## stishovite (SiO2), (100) face, 8.4-Å-thick slab
non-SCC DFTB (tight binding) results
surface energy: 0.87 J/m²
experimental value: SiO2 (phase not stated): mean surface energy 0.307 J/m² (silica)

## Ti2Pd2Sn(0001) (space group R-3m, rhombohedral), 4.7-Å-thick slab
r²SCAN results
surface energy: 1.73 J/m²